Simulation summary

1. IrSn2 in No. 225, point defect Sc(Ir), 1 in every 8 substituted: r2SCAN+SOC DOS within ~0.4 eV of EF 0.432 states/eV per atom
2. Sc3Sb2Te in No. 194: DFT-PBEsol DOS within ~0.4 eV of EF 0.406 states/eV per atom
3. Ta2NbWSi8 in No. 10: rMS-RPBEl DOS within ~0.4 eV of EF 0.259 states/eV per atom
4. MnFe9Co2 in P4/mmm: BEEF-vdW DOS within ~0.4 eV of EF 0.958 states/eV per atom, spin polarization near EF 3.17 %, maximum site-projected spin moment 2.860 μB
5. Y8GeSe3S3 in No. 166: DFT-r2SCAN DOS within ~0.4 eV of EF 0.405 states/eV per atom
6. HfCrAl4 in Pmma, Sc substituting for Hf, 25% Sc: DFT-r2SCAN DOS within ~0.4 eV of EF 0.420 states/eV per atom, spin polarization near EF -33.66 %, M_tot per cell 7.452 μB, maximum site-projected spin moment 2.354 μB
7. Ti5Ta in No. 189, point defect Mo(Ta), 1 in every 6 substituted: HISS DOS within ~0.4 eV of EF 0.855 states/eV per atom
8. YPdAl5 in No. 123: DFT-PBEsol DOS within ~0.4 eV of EF 0.315 states/eV per atom
9. In3Te4 in No. 166: GAM DOS within ~0.4 eV of EF 0.246 states/eV per atom
10. La2RuNi3Si4 in P-4m2, Cu substituting for Ru, 1 in 4: DFT-r2SCAN DOS within ~0.4 eV of EF 0.490 states/eV per atom
11. Zr3Ti2NbN6 in No. 156, point defect Sb(Nb), 1 in every 4 substituted: DFT-r2SCAN DOS within ~0.4 eV of EF 0.371 states/eV per atom
12. CaPd6In6 in No. 12: DFT-r2SCAN DOS within ~0.4 eV of EF 0.449 states/eV per atom
13. Ta5Ga2C3 in R-3m: DFT-PBEsol DOS within ~0.4 eV of EF 0.279 states/eV per atom, G_VRH 144.4 GPa, VRH Young's modulus 358.5 GPa, C11 420.8 GPa, C12 126.8 GPa, C13 157.3 GPa
14. ScHfZrZn3 in No. 139: DFT-r2SCAN DOS within ~0.4 eV of EF 0.636 states/eV per atom, alloy formation enthalpy from the P4/mmm parent compounds ScZr2Zn3 and ScHf2Zn3 0.375 meV/atom
15. Y6BiO12 in No. 148, point defect N(O) (4-fold site), 4.17% N doping: DFT-PBEsol DOS within ~0.4 eV of EF 0.084 states/eV per atom
16. Ta5Mo3 in No. 12, point defect Nb(Ta) (site 3 of 3), 1 in every 15 substituted: DFT-HSE06 DOS within ~0.4 eV of EF 0.641 states/eV per atom
17. SrMg2PtIn in No. 107, point defect Ag(In), 1 in every 5 substituted: r2SCAN+SOC DOS within ~0.4 eV of EF 0.480 states/eV per atom
18. MgPd2As in No. 62, point defect V(Mg) (q = 0), 32-site supercell: HSE12 DOS within ~0.4 eV of EF 0.264 states/eV per atom
19. ZnIn2 in Fm-3m, Sn substituting for In, 1 in 16: optPBE-vdW (remark: doubtful) DOS within ~0.4 eV of EF 0.330 states/eV per atom
20. MgRh4Zn2Ge in No. 123: DFT-PBEsol DOS within ~0.4 eV of EF 0.341 states/eV per atom
21. TaRu2Pt in No. 123: HSEsol DOS within ~0.4 eV of EF 0.509 states/eV per atom
22. HfZrTaSe6 in P3m1, Bi substituting for Ta, 1 in 4: rVV10 DOS within ~0.4 eV of EF 0.240 states/eV per atom
23. Cu2Al5 in R-3m: DFT (LDA) DOS within ~0.4 eV of EF 0.348 states/eV per atom
24. Ir2NiCu2Al5 in No. 38, point defect Cd(Al) (next to 6 Al, 6 Cu and 2 Ni), 1 in every 20 substituted: DFT-r2SCAN DOS within ~0.4 eV of EF 0.260 states/eV per atom
25. Pd2Sn2Te5Se3 in No. 1: DFT-PBEsol DOS within ~0.4 eV of EF 0.513 states/eV per atom, alloy formation enthalpy from the P21/c parent compounds PdSnSe4 and PdSnTe4 11.90 meV/atom
26. MgAgF4 in No. 14, point defect V(Mg) (q = 0), 24-site supercell: DFT-HSE06 (remark: doubtful: the average over energy may be far from the value at the Fermi level itself, and can even change the other way) DOS within ~0.4 eV of EF 0.105 states/eV per atom
27. AuAl7 in Fm-3m, neutral Al vacancy (next to 10 Al and 2 Au), 64-atom cell: r2SCAN-L (remark: doubtful) DOS within ~0.4 eV of EF 0.391 states/eV per atom
28. Ge5Si2C9 in No. 6, point defect Li(Si) (next to 1 C), 25% Li doping: DFT-HSE06 DOS within ~0.4 eV of EF 0.101 states/eV per atom
29. MgLaRh4 in No. 216: AM05 DOS within ~0.4 eV of EF 0.978 states/eV per atom
30. VFePtPd in I-4m2: DFT-PBEsol (remark: doubtful) DOS within ~0.4 eV of EF 0.932 states/eV per atom, spin polarization near EF -56.40 %, maximum site-projected spin moment 2.493 μB
31. TaMoSi in No. 189, point defect Mn(Mo), 1 in every 9 substituted: r2SCAN-L DOS within ~0.4 eV of EF 0.355 states/eV per atom
32. Mn2Co3Ni3 in No. 99: rev-vdW-DF2 (remark: doubtful) DOS within ~0.4 eV of EF 1.296 states/eV per atom, spin polarization near EF 46.18 %, maximum site-projected spin moment 2.795 μB